First-principles data

- La3FeAl3Si2 in P-62m, (10-10)-oriented surface, t_film = 6.1 Å: DFT-r2SCAN work function 2.8 eV
- delta′-Ti2N, substitutional In on the Ti site (In_Ti), 1 out of 20: r2SCAN+SOC (remark: doubtful: it includes the strain energy of another functional's geometry) substitution energy 3.5 eV